Simulation summary

1. the reaction CHNH2* → NH2* + CH* on Ru(0001): non-spin-polarized r2SCAN+rVV10//rev-vdW-DF2 in VASP (remark: the same calculation in rev-vdW-DF2 missed its lab check; these minima needn't be the lowest) forward energy barrier measured from the nearest reactant-side minimum along the reaction path 0.882 eV, reverse barrier from the local minimum just after the transition state 1.787 eV
2. reaction H2* + I* → HI* + H* on Al3Ta(110): non-spin-polarized r2SCAN+rVV10//rev-vdW-DF2 (remark: the same calculation in rev-vdW-DF2 missed its lab check; these minima needn't be the lowest) forward energy barrier measured from the nearest reactant-side minimum along the reaction path 1.610 eV, reverse barrier from the local minimum just after the transition state 0.001 eV
3. reaction cyclo[CCCHCHCH]* → cyclo[CCCCHCH]* + H* on RuAl(100): non-spin-polarized r2SCAN+rVV10//rev-vdW-DF2 (remark: the same calculation in rev-vdW-DF2 missed its lab check; these minima needn't be the lowest) forward energy barrier measured from the nearest reactant-side minimum along the reaction path 1.474 eV, reverse barrier from the local minimum just after the transition state 0.519 eV
4. Al(C$_{2}$H$_{5}$)Cl* decomposition to Al(C$_{2}$H$_{5}$)* + Cl* on RhAl(110): non-spin-polarized r2SCAN+rVV10//rev-vdW-DF2 (remark: the same calculation in rev-vdW-DF2 missed its lab check; these minima needn't be the lowest) forward energy barrier measured from the nearest reactant-side minimum along the reaction path 0.040 eV, reverse barrier from the local minimum just after the transition state 0.165 eV
5. the reaction CHCHCHCCH* → CHCHCHC* + CH* on CoSi(100): non-spin-polarized r2SCAN+rVV10//rev-vdW-DF2 (remark: the same calculation in rev-vdW-DF2 missed its lab check; these minima needn't be the lowest) forward energy barrier measured from the nearest reactant-side minimum along the reaction path 1.286 eV, reverse barrier from the local minimum just after the transition state 1.010 eV
6. reaction MoO(NH)Cl2* → MoOCl2* + NH* on β-Mo2N(001): non-spin-polarized r2SCAN+rVV10//rev-vdW-DF2 in VASP (remark: the same calculation in rev-vdW-DF2 missed its lab check; these minima needn't be the lowest) forward energy barrier measured from the nearest reactant-side minimum along the reaction path 1.475 eV, reverse barrier from the local minimum just after the transition state 0.946 eV
7. the reaction CH3CHC* → CH2CHC* + H* on TiSi(210): non-spin-polarized r2SCAN+rVV10//rev-vdW-DF2 (remark: the same calculation in rev-vdW-DF2 missed its lab check; these minima needn't be the lowest) forward energy barrier measured from the nearest reactant-side minimum along the reaction path 0.426 eV, reverse barrier from the local minimum just after the transition state 0.020 eV
8. HCO* decomposition to CH* + O* on IrAl(110): non-spin-polarized r2SCAN+rVV10//rev-vdW-DF2 in VASP (remark: the same calculation in rev-vdW-DF2 missed its lab check; these minima needn't be the lowest) forward energy barrier measured from the nearest reactant-side minimum along the reaction path 1.102 eV, reverse barrier from the local minimum just after the transition state 0.968 eV
9. the reaction (CH3)2NNH2* → N(CH3)2* + NH2* on Rh(111): non-spin-polarized r2SCAN+rVV10//rev-vdW-DF2 in VASP (remark: the same calculation in rev-vdW-DF2 missed its lab check; these minima needn't be the lowest) forward energy barrier measured from the nearest reactant-side minimum along the reaction path 0.486 eV, reverse barrier from the local minimum just after the transition state 1.600 eV
10. reaction SiN(C(CH3)(NCH3))(CH3)* → Me-amd* + Si* on NiSi(111), Me-amd: N,N'-dimethylacetamidinate: non-spin-polarized r2SCAN+rVV10//rev-vdW-DF2 in VASP (remark: the same calculation in rev-vdW-DF2 missed its lab check; these minima needn't be the lowest) forward energy barrier measured from the nearest reactant-side minimum along the reaction path 0.390 eV, reverse barrier from the local minimum just after the transition state 0.499 eV
11. the reaction SiHCH3* → SiCH3* + H* on Mo(110): non-spin-polarized r2SCAN+rVV10//rev-vdW-DF2 (remark: the same calculation in rev-vdW-DF2 missed its lab check; these minima needn't be the lowest) forward energy barrier measured from the nearest reactant-side minimum along the reaction path 0.146 eV, reverse barrier from the local minimum just after the transition state 0.479 eV
12. dissociation of adsorbed CCHCHCHC(C)O into adsorbed CCHCHCC(C)O and H on Ir(211): non-spin-polarized r2SCAN+rVV10//rev-vdW-DF2 (remark: the same calculation in rev-vdW-DF2 missed its lab check; these minima needn't be the lowest) forward energy barrier measured from the nearest reactant-side minimum along the reaction path 0.551 eV, reverse barrier from the local minimum just after the transition state 0.827 eV
13. CH$_{3}$CCHCCH$_{3}$* decomposition to CH$_{3}$CCHCCH$_{2}$* + H* on NiAl(110): non-spin-polarized r2SCAN+rVV10//rev-vdW-DF2 in VASP (remark: the same calculation in rev-vdW-DF2 missed its lab check; these minima needn't be the lowest) forward energy barrier measured from the nearest reactant-side minimum along the reaction path 0.446 eV, reverse barrier from the local minimum just after the transition state 0.416 eV
14. SiClF* decomposition to SiCl* + F* on CoSi$_{2}$(111): non-spin-polarized r2SCAN+rVV10//rev-vdW-DF2 in VASP (remark: the same calculation in rev-vdW-DF2 missed its lab check; these minima needn't be the lowest) forward energy barrier measured from the nearest reactant-side minimum along the reaction path 1.010 eV, reverse barrier from the local minimum just after the transition state 0.232 eV
15. reaction SiIOH* → SiOH* + I* on tetragonal MoSi2(112): non-spin-polarized r2SCAN+rVV10//rev-vdW-DF2 in VASP (remark: the same calculation in rev-vdW-DF2 missed its lab check; these minima needn't be the lowest) forward energy barrier measured from the nearest reactant-side minimum along the reaction path 0.100 eV, reverse barrier from the local minimum just after the transition state 0.526 eV
16. reaction SiHI* → SiI* + H* on tetragonal WSi2(112): non-spin-polarized r2SCAN+rVV10//rev-vdW-DF2 (remark: the same calculation in rev-vdW-DF2 missed its lab check; these minima needn't be the lowest) forward energy barrier measured from the nearest reactant-side minimum along the reaction path 0.064 eV, reverse barrier from the local minimum just after the transition state 0.115 eV
17. SiCl$_{2}$F* decomposition to SiCl$_{2}$* + F* on NiSi$_{2}$(111): non-spin-polarized r2SCAN+rVV10//rev-vdW-DF2 in VASP (remark: the same calculation in rev-vdW-DF2 missed its lab check; these minima needn't be the lowest) forward energy barrier measured from the nearest reactant-side minimum along the reaction path 0.489 eV, reverse barrier from the local minimum just after the transition state 0.696 eV
18. CH$_{2}$CHCH* decomposition to CHCHCH* + H* on TiN(100): non-spin-polarized r2SCAN+rVV10//rev-vdW-DF2 in VASP (remark: the same calculation in rev-vdW-DF2 missed its lab check; these minima needn't be the lowest) forward energy barrier measured from the nearest reactant-side minimum along the reaction path 0.930 eV, reverse barrier from the local minimum just after the transition state 0.170 eV
19. AlH$_{2}$Br* decomposition to AlHBr* + H* on Al$_{3}$Sc(111): non-spin-polarized r2SCAN+rVV10//rev-vdW-DF2 (remark: the same calculation in rev-vdW-DF2 missed its lab check; these minima needn't be the lowest) forward energy barrier measured from the nearest reactant-side minimum along the reaction path -0.008 eV, reverse barrier from the local minimum just after the transition state 0.193 eV
20. SiClF* decomposition to SiF* + Cl* on IrSi(011): non-spin-polarized r2SCAN+rVV10//rev-vdW-DF2 in VASP (remark: the same calculation in rev-vdW-DF2 missed its lab check; these minima needn't be the lowest) forward energy barrier measured from the nearest reactant-side minimum along the reaction path 0.445 eV, reverse barrier from the local minimum just after the transition state 0.469 eV
21. reaction SiF4* → SiF3* + F* on CsCl-type RuSi(110): non-spin-polarized r2SCAN+rVV10//rev-vdW-DF2 (remark: the same calculation in rev-vdW-DF2 missed its lab check; these minima needn't be the lowest) forward energy barrier measured from the nearest reactant-side minimum along the reaction path 0.043 eV, reverse barrier from the local minimum just after the transition state 0.165 eV
22. the reaction SiH2F* → SiHF* + H* on Mo3Si(110): non-spin-polarized r2SCAN+rVV10//rev-vdW-DF2 (remark: the same calculation in rev-vdW-DF2 missed its lab check; these minima needn't be the lowest) forward energy barrier measured from the nearest reactant-side minimum along the reaction path 0.122 eV, reverse barrier from the local minimum just after the transition state 0.037 eV
23. the reaction Ti(cyclo[CCHCHCHCH])Cl3* → TiCl3* + cyclo[CCHCHCHCH]* on Al3Ti(110): non-spin-polarized r2SCAN+rVV10//rev-vdW-DF2 (remark: the same calculation in rev-vdW-DF2 missed its lab check; these minima needn't be the lowest) forward energy barrier measured from the nearest reactant-side minimum along the reaction path 0.702 eV, reverse barrier from the local minimum just after the transition state 0.018 eV
24. the reaction CH2N(CH2)CHCH* → CH2NCH2* + C2H2* on δ-Ni2Si(100): non-spin-polarized r2SCAN+rVV10//rev-vdW-DF2 (remark: the same calculation in rev-vdW-DF2 missed its lab check; these minima needn't be the lowest) forward energy barrier measured from the nearest reactant-side minimum along the reaction path 1.040 eV, reverse barrier from the local minimum just after the transition state 0.989 eV
25. reaction cyclo[CH2CH2CH2CH2CH]* → cyclo[CH2CH2CH2CHCH]* + H* on ZrSi2(021): non-spin-polarized r2SCAN+rVV10//rev-vdW-DF2 (remark: the same calculation in rev-vdW-DF2 missed its lab check; these minima needn't be the lowest) forward energy barrier measured from the nearest reactant-side minimum along the reaction path 1.395 eV, reverse barrier from the local minimum just after the transition state 0.414 eV
26. dissociation of adsorbed NHNH into adsorbed NHN and H on W(110): non-spin-polarized r2SCAN+rVV10//rev-vdW-DF2 (remark: the same calculation in rev-vdW-DF2 missed its lab check; these minima needn't be the lowest) forward energy barrier measured from the nearest reactant-side minimum along the reaction path 1.196 eV, reverse barrier from the local minimum just after the transition state 1.710 eV
27. reaction C2H5* → CH3* + CH2* on C54-TiSi2(111): non-spin-polarized r2SCAN+rVV10//rev-vdW-DF2 in VASP (remark: the same calculation in rev-vdW-DF2 missed its lab check; these minima needn't be the lowest) forward energy barrier measured from the nearest reactant-side minimum along the reaction path 2.009 eV, reverse barrier from the local minimum just after the transition state 1.757 eV